Simulation summary

[DD-r²SCANH with spin-orbit coupling] MgIn2Se4 (magnesium indium selenide) (R-3m, #166): theoretical band gap = 1.59 eV
[r2SCAN] Co2CrNaS4 (R-3m, #166): largest atomic moment = 2.74 μB, magnetisation = 0.00 T, lead of parallel spins over the best other order = -82 meV per magnetic atom
[r²SCAN+rVV10] BeCuS2 (P-4m2, #115): net moment = 0.00 μB/atom
[PBE+U] LaVO3 (lanthanum vanadite) (R-3m, #166): density = 6.46 g/cm³
[r2SCAN] TlYSe4 (P4/nbm): density = 6.22 g/cm³, energy above competing phases = 20 meV/atom, cohesive energy = 3.78 eV/atom
[r²SCAN+D4] Cl3H3IP (P-1, #2): volume = 21.4 Å³/atom
[r2SCAN] CrLiNaO4 (I212121, #24): energy of formation = -2.07 eV/atom
[r²SCAN+D4] BiSb (bismuth antimonide) (Pnma, #62): density = 8.23 g/cm³, energy above competing phases = 45 meV/atom; vs expt.: BiSb (R-3m): density = 8.392 g/cm³ (284.15 K, specific gravity of Bi-Sb alloy)
[r2SCAN] WC-type VN (P-6m2): energy of formation = -1.36 eV/atom; vs expt.: VN (B1, Fm-3m): formation enthalpy = -217.3 kJ/mol
[PBE+U] NbO6V2 (Pmn21, #31): energy of formation = -2.68 eV/atom
[HSE06] BaCu2S2 (I4/mmm): theoretical least direct gap = 1.44 eV; vs expt.: BaCu2S2 (α, Pnma): band gap = 2.3 eV
[r2SCAN] ThNiSb (P-62m): energy of formation = -0.67 eV/atom
[r²SCAN+U] NiFeO(AsO4) (Imma): volume = 11.9 Å³/atom
[r²SCAN+U] Ni6SeO8 (Fm-3m): largest atomic moment = 1.67 μB, magnetisation = 0.00 T, lead of parallel spins over the best other order = -100 meV per magnetic atom
[PBE] Rh2ThU (F-43m, #216): net moment = 0.00 μB/atom
[G0W0@r²SCAN (with r²SCAN's spin-orbit coupling added)] ordered Cs0.2Rb0.8F (R-3m, #166): theoretical least direct gap by G0W0 with spin-orbit coupling = 9.74 eV, theoretical excess of the least direct gap over the band gap by G0W0 with spin-orbit coupling = 0.25 eV
[r²SCAN+rVV10] Pt3S4Tl2 (R-3m, #166): density = 8.51 g/cm³, energy above competing phases = 123 meV/atom, cohesive energy = 4.31 eV/atom
[r2SCAN] LiNi2O6Ti (R3, #146): net moment = 0.30 μB/atom
[r2SCAN] AuEu3O6 (P-1, #2): energy of formation = -2.47 eV/atom
[r²SCAN+U] Mn2Na3O6Sb (C2/m, #12): energy of formation = -1.97 eV/atom
[r2SCAN] La2MgCu2 (P4/mbm): energy of formation = -0.18 eV/atom
[HSEsol] Al2ILiTe3 (Cm, #8): theoretical band gap = 2.65 eV
[r2SCAN] NaBSe2 (Pmna): theoretical least direct gap = 2.73 eV
[HSE06] BaF2 (P21/m): theoretical least direct gap = 7.91 eV, density = 5.04 g/cm³, energy above competing phases = 60 meV/atom; vs expt.: BaF2 (Fm-3m): density = 4.89 g/cm³ (printed as specific gravity); BaF2 (fluorite, Fm-3m): smallest direct gap = 11.0 eV (single crystal, Γ15-Γ1 interband transition, above exciton peak, reflection spectra)
[HSE06] CuF2O2Sr2 (I4/mmm, #139): band gap by HSE06 = 2.23 eV
[r²SCAN+U] CrFeHO5 (P-1, #2): net moment = 0.00 μB/atom
[PBE] Sr3SiO5 (tristrontium silicate) (I4/mcm, #140): density = 4.69 g/cm³, energy above competing phases = 20 meV/atom, cohesive energy = 5.71 eV/atom
[r²SCAN+rVV10] F8SnTi (P2, #3): net moment = 0.00 μB/atom
[PBE] ZrB (zirconium monoboride) (P-6m2, #187), no spin: energy of formation = -0.74 eV/atom
[r2SCAN] InMnNaS3 (P63mc, #186): largest atomic moment = 4.12 μB, magnetisation = 0.00 T, lead of parallel spins over the best other order = -133 meV per magnetic atom
[r2SCAN] LuTaO4 (I41/amd): density = 8.21 g/cm³, energy above competing phases = 159 meV/atom; vs expt.: LuTaO4 (phase not stated): density = 9.75 g/cm³
[r2SCAN] ReCoSi (Imma): density = 13.07 g/cm³, cohesive energy = 5.90 eV/atom, states at Fermi level = 0.501 per eV per atom